DFT results

Ti2CN (space group I4_1/amd), V_N–B complex; PBEsol on rescaled r2SCAN geometries (remark: not checked against measurements); log₁₀ c_v for 50% B trapping at 100 °C (c_v in vacancies per host atom): -42.6; log₁₀ c_v for 50% B trapping at 400 °C (c_v in vacancies per host atom): -23.8; log₁₀ c_v for 50% B trapping at 800 °C (c_v in vacancies per host atom): -15.1
Ta2C (space group P-3m1), B trapped at a vacancy of C; RPBE on rescaled r2SCAN geometries (remark: not checked against measurements); log₁₀ c_v for 50% B trapping at 100 °C (c_v in vacancies per host atom): -37.9; log₁₀ c_v for 50% B trapping at 400 °C (c_v in vacancies per host atom): -21.1; log₁₀ c_v for 50% B trapping at 800 °C (c_v in vacancies per host atom): -13.2